First-principles data

r2SCAN meta-GGA run on Ca2 F1 Ga2 Ge1 In1 O12 Si2 (space group P2_1/m) finished: minimum splitting between the top two valence bands near the VBM = 0.00 eV, minimum eigenvalue of the hole effective-mass tensor = 5.84 m0, vertical energy spacing from the valence band edge to the next band below = 0.09 eV